Computed values

Calculations on the (001) surface of Gd2Cu3Sn6 in I4mm with RPBE yield an adsorption energy of N by RPBE of 0.14 eV.
Calculations on the (100) surface of Mn3Fe6Ga3Ge2 in Amm2 with RPBE yield an adsorption energy of N by RPBE of -1.49 eV, an adsorption energy of O by RPBE of -1.10 eV and an adsorption energy of N less that of O by RPBE of -0.39 eV.
Calculations on the (110) surface of CsCl-type RuAl with RPBE yield an adsorption energy of N by RPBE of -0.45 eV, an adsorption energy of CO by RPBE of -1.95 eV and an adsorption energy of N less that of CO by RPBE of 1.49 eV.
With RPBE, we obtain for the (201) surface of La2MgCu2 in P4/mbm an adsorption energy of N by RPBE of -1.53 eV.
Calculations on the (112) surface of TmIr2P2 in P4/nmm with RPBE yield an adsorption energy of N by RPBE of 0.37 eV.
With RPBE, we obtain for the (11-21) surface of ZrOsP in P-62m an adsorption energy of N by RPBE of -0.87 eV.
With RPBE, we obtain for the (100) surface of CeRh3B in Pm-3m an adsorption energy of N by RPBE of -0.62 eV, an adsorption energy of O by RPBE of -1.10 eV and an adsorption energy of N less that of O by RPBE of 0.47 eV.
With RPBE, we obtain for the (201) surface of La2Pd2In in P4/mbm an adsorption energy of N by RPBE of -0.63 eV.
Calculations on the (101) surface of LiLaGe in Pnma with RPBE yield an adsorption energy of N by RPBE of -1.22 eV.
With RPBE, we obtain for the (210) surface of TaFeP in Pnma an adsorption energy of N by RPBE of -0.93 eV.
Calculations on the (010) surface of LaPtAl2 in Cmcm with RPBE yield an adsorption energy of N by RPBE of -1.71 eV.
Calculations on the (001) surface of ThRu2SiP in I4mm with RPBE yield an adsorption energy of N by RPBE of -1.43 eV.
Calculations on the (10-10) surface of GdIr2P in P6222 with RPBE yield an adsorption energy of N by RPBE of -0.18 eV, an adsorption energy of O by RPBE of -0.83 eV and an adsorption energy of N less that of O by RPBE of 0.65 eV.
With RPBE, we obtain for the (001) surface of Nb5AuSb2 in P-4m2 an adsorption energy of N by RPBE of -1.30 eV.
Calculations on the (010) surface of ScPdAl2 in Cmcm with RPBE yield an adsorption energy of N by RPBE of -1.71 eV.
With RPBE, we obtain for the (103) surface of OsRh5P3 in I-4m2 an adsorption energy of N by RPBE of -0.64 eV, an adsorption energy of O by RPBE of -0.41 eV and an adsorption energy of N less that of O by RPBE of -0.23 eV.